Calculated properties

When the tetragonal ScInN2(1 1 0) surface in P4/mmm (4.5 Å thick layer) is calculated with PBE (remark: doubtful: it includes the strain energy of another functional's geometry), the surface energy is 0.79 J/m². We ran LDA on S_P (site 2 of 3) in rhombohedral Al4P3As in R3m (on 1 of 12 sublattice sites) (remark: doubtful) and found that its net spin moment of the cell is 0.124 μB and its largest spin moment on one atom is 0.004 μB. When the (110) surface of MgV2O6 in C2/m (13.0 Å film) is calculated with PBE, the calculated smallest direct gap is 2.257 eV. When the trigonal GaAlN2(11-20) surface in P3m1 (7.9 Å thick layer) is calculated with PET-OMat-S (machine-learned potential), the surface energy is 1.95 J/m². When Cl_Te (6-fold site) in rhombohedral GeSb2S2Te2 in R3m (doped with 12.5% chlorine) is calculated with rVV10, the lattice constant a is 4.117 Å, the lattice constant c is 40.17 Å, the mean distance from the doped site to its 6 nearest neighbours is 3.177 Å and the change in volume per atom is -0.749 %. When Br_S (site 1 of 3) in triclinic SnGeS3Se in P1 (on 1 of 18 sublattice sites) is calculated with PBEsol, the substitution energy is 0.38 eV. When ReMo3S5Se3 in Pm is calculated with PBE+D3(BJ), the density is 6.668 g/cm³, the mean distance to the nearest neighbour is 2.424 Å, the lattice constant a is 5.519 Å, the lattice constant b is 3.188 Å, the lattice constant c is 12.33 Å and the β of the conventional cell is 90.14 °. When monoclinic Be3Zn3S4Se2 in Cm is calculated with PBE (remark: without LO-TO splitting), the highest zone-center phonon frequency is 557 cm⁻¹. When the marcasite-type OsP2(0 1 0) surface (14.7 Å thick layer) is calculated with LAK, the calculated smallest direct gap is 0.934 eV. When a neutral Ba vacancy in Ba2PbTiO6 in Cm (30-atom cell) is calculated with RPBE (remark: doubtful), the net spin moment of the cell is 2 μB. When the (11-20) surface of AlInO3 in R3c (10.3 Å film) is calculated with PBEsol, the mean distance to the nearest neighbour is 1.913 Å, the distance between the film's outermost nuclei is 9.548 Å and the shortest distance between two atoms is 1.809 Å. We ran LDA on the orthorhombic In3Ga2P3As2(0 1 0) surface in Imm2 (6.1 Å thick layer) and found that its surface energy is 0.83 J/m². We ran PBE on In_Pb in tetragonal Ca2Au2Pb in P4/mbm (on 1 of 6 sublattice sites) and found that its density of states within about 0.4 eV of the Fermi level is 0.423 states/eV per atom. When the hexagonal Rh3Al(0001) surface in P63/mmc (6.5 Å thick layer) is calculated with SevenNet-l3i5 (machine-learned potential), the surface energy is 1.78 J/m². We ran RPBE on a (100) surface slab of RuO2 (approx. thickness 11 Å, S instead of the outermost O) and found that its density of states within about 0.2 eV of the Fermi level is 0.539 states/eV per atom. When the orthorhombic WTiO4(1 0 0) surface in Imm2 (4.0 Å thick layer) is calculated with r2SCAN (remark: doubtful: it includes the strain energy of another functional's geometry), the surface energy is 0.59 J/m².